Task: estimate the r2SCAN+rVV10 result for Tl3Bi2NpSe6 (C2/m).
Answer: n(Np 6d) per atom summed over filled states 1.9, n(Np 5f) per atom summed over filled states 4.2, Np 5f-band center vs. VBM (occupied states) -0.44 eV, n(Se 4p) per atom summed over filled states 4.5 and Se 4p-band center vs. VBM (occupied states) -2.75 eV

Q: What does r2SCAN meta-GGA give for VNi9In2 (P4/mmm)?
A: The bulk modulus B is 193 GPa.

Task: estimate the r2SCAN+U shifted to the HSE06 gap result for Ba1 Ni1 O5 Tm2 (Pnma).
Answer: refractive index n_a at 589 nm 2.06, RI at 589 nm (along b) 2.03 and n_c(589 nm) 2.05

Task: estimate the r2SCAN+rVV10 result for C18 Sr1 (P-62m).
Answer: ε″ (interband, 3 eV) 3.0 and ε″ (interband, 5 eV) 3.2